Computed values

interstitial hydrogen near the interface between amorphous Hf₀.₅Zr₀.₅O₂ and the underlying amorphous SiO₂ (distance to interface 1 = 4.5 Å, in a-Hf₀.₅Zr₀.₅O₂, CN(O) = 1 at q = +2, CN(Hf) = 1 and CN(Zr) = 1 at q = -2) was studied in HSE (remark: one site in one model; the H stays a proton, with its electrons on the stack's own atoms; this method missed its lab check), where its Fermi contact coupling of 91Zr at the atom carrying the most spin, charge state 0 equals 51.6 MHz.

Within HSE, V_O near the interface of m-ZrO₂ (001) over amorphous SiO₂ (depth 5.9 Å into m-ZrO₂ measured from interface 1, 3 Zr neighbours) (remark: one site in one model; this method missed its lab check) is found to have a Fermi contact coupling of 91Zr at the atom carrying the most spin, charge state +1 of -91.0 MHz.